Calculated properties

According to r2SCAN, Al6Na3Ni7O24 (Amm2, #38) has an incompressibility of 86 GPa.

According to HSE06, CaMgO2 (Pmmn) has a calculated electronic band gap of 5.95 eV.

According to r2SCAN, Co2DyFe3 (P6/mmm, #191) (remark: 4f moments left out) has a maximum local magnetic moment of 2.82 μ_B, a net magnetization of 1.46 T, an absolute value of the spin polarization at EF of 51 % and an energy change from FM to the most stable non-FM ordering of 170 meV per magnetic atom.

At the r2SCAN+rVV10 level, CaSn2 (P63/mmc, #194) shows an atomic volume of 31.4 Å3/atom.

At the r2SCAN+rVV10 level, IrPtS5Zr (P3m1, #156) shows a mass density of 6.55 g/cm3, an energy above the convex hull of competing phases of 130 meV/atom, an atomization energy per atom of 5.26 eV per atom and a DOS at the Fermi level of 0.27 per eV per atom.

At the r2SCAN level, scheelite scandium vanadate shows an ion-clamped dielectric constant (r²SCAN) of 5.53.

According to r2SCAN, coesite (silicon dioxide) has a modulus of elasticity in shear of 62 GPa and a Young's modulus E of 156 GPa. As measured, it has a shear modulus of 61.6 GPa (coesite, 298 K, isotropic aggregate) and a Young's modulus of 157.06 GPa (coesite, 298 K, isotropic aggregate average from single-crystal elastic constants).

According to r2SCAN, Ge5SiSn (R-3m, #166) has an E_f of 0.05 eV per atom.